First-principles data

Crystal  Space group  System  Theory  Remark  Lattice thermal conductivity along the c axis at 300 K [W/(m K)]
CdCN2  R-3m  at 5 GPa  PBEsol  doubtful  10.26